First-principles data

At the DFT-r2SCAN level, an Li atom inserted into amorphous Ta3N5 (q = +1, mean over supercells) (remark: a learned potential made the glass) shows a Bader atomic charge of Li at the migration starting point of 0.90 e, a total magnetic moment in the initial state of migration of 0 μB, a NN distance of Li (initial state, IS, of the migration path) of 2.07 Å and an E_strain(IS) of the amorphous host, migration of 0.36 eV.